Calculated properties

With GGA-PBEsol, we obtain for spinel Ti2MnO4 a DOS near E_F (about ±0.4 eV) of 0.532 states/eV per atom, a spin polarization near the Fermi level of -31.20 % and a maximum spin magnetic moment on a single atom of 3.592 μ_B.
With r2SCAN+rVV10, we obtain for La2ScAlO6 (P4/mmm) (at 2 GPa) a calculated band gap E_g of 3.41 eV.
With r²SCAN, we obtain for PbZrO3 (lead zirconate) (Amm2, no. 38) (remark: doubtful: it includes the strain energy of another functional's geometry) a formation energy from the elements of -2.76 eV per atom.
With GFN1-xTB (tight binding), we obtain for hexagonal diamond tin an elastic stiffness coefficient c44 of 17.83 GPa.